| compound | space group | system | method | remark | E_vac − E_CBM [eV] | experiment |
|---|---|---|---|---|---|---|
| TiGeO4 | Cmmm | (010) surface, 12.9 Å film | DFT (PBE) | - | 6.39 | - |
| MoSTe | - | ultrathin sheet | HSE06 hybrid DFT | doubtful | 3.26 | - |
| HfO4Ti (100) surface | I-4m2, tetragonal | 3.9 Å film | optB88-vdW | - | 3.81 | - |
| Ga4In4SSe3Te4 | - | ultrathin sheet | HSE06@PBE | doubtful | 3.62 | - |
| AlGaN2 (010) surface | Pmc2_1, orthorhombic | 11.0 Å film | DFT (PBEsol) | - | 3.69 | - |
| InGa2SbAs2 | P3m1 | (11-20) surface, 6.3 Å film | DFT-LDA | - | 4.94 | - |
| GeHfO7Sc2 (010) surface | Cm, monoclinic | 4.4 Å film | BLYP | - | 2.38 | - |
| GaInN2 (11-20) surface | P3m1, trigonal | 8.4 Å film | DFT (PBEsol) | - | 4.70 | - |
| β-N4Si3 (0001) surface | - | 7.3 Å film | DFT-LDA | - | 4.18 | N4Si3 (amorphous): electron affinity 2.1 eV |
| Bi4S3Te3 (010) surface | Cm, monoclinic | 8.4 Å film | HSE06 hybrid DFT | - | 3.81 | - |
| AlAs3GaIn2P (010) surface | Cm, monoclinic | 8.2 Å film | PBE0@PBE | - | 3.42 | - |
| LiNaSb2Se4 (010) surface | Cm, monoclinic | 11.5 Å film | HSE06@PBE | - | 4.14 | - |
| LiNaSe (110) surface | F-43m, cubic | 9.2 Å film | SCAN | doubtful: the cells may differ in a second way, such as a distortion that only some of them made, so their differences needn't come from the stated change | 1.77 | - |
| hexagonal BiNa3 (0001) surface | P6_3/mmc, hexagonal | 9.6 Å film | HSEsol | - | 2.60 | - |
| YAlO3 | Pnma | (100) surface, 5.3 Å film | DFT (PBEsol) | - | 2.52 | - |
| WSSe | R3m | sheet, 1 layer | PBE+D3(BJ) | doubtful | 3.95 | - |
| In2SeTe | P3m1, trigonal | ultrathin sheet, 2 layers | r2SCAN+D3(BJ) | - | 4.20 | - |
| GeSiO4 | Pmn21 | (100) surface, 8.4 Å film | DFT (PBE) | - | 5.67 | - |
| GaAl2N3 | - | (010) film, about 14 Å thick ({110} on the underlying cubic axes), with Y for the outermost Al | DFT (PBE) | - | 1.79 | - |
| galena (PbS) | Fm-3m | (110) surface, 12.7 Å film | rSCAN | - | 3.40 | PbS (Fm-3m): electron affinity 4.6 eV (300 K) |
| O6ThTi2 (010) surface | C2/m, monoclinic | 5.7 Å film | DFT (PBEsol) | - | 3.13 | - |
| LiN3Si2 (110) surface | Cmc2_1, orthorhombic | 9.2 Å film | DFT (PBEsol) | - | 1.92 | - |
| α-SSn (110) surface | Pnma, orthorhombic | 7.6 Å film | DFT-LDA | - | 4.36 | SSn (Pnma): electron affinity 3.65 eV (single crystal, 300 K, XPS and IPES) |
| corundum-type In2O3 (0001) surface | - | 9.7 Å film | revPBE+D3(BJ) | - | 4.91 | In2O3 (Ia-3): electron affinity 4.5 eV |